Calculated properties

## CaAu2Al (space group Pnma), Zn-for-Al substitution (Zn_Al), substitution level 1/8
DFT-r2SCAN results
substitution energy: 0.4 eV

## ordered In0.5Ga0.5S (space group I4/mcm), Cd-for-Ga substitution (Cd_Ga), substitution level 1/8
r2SCAN+D4 results
substitution energy: 1.1 eV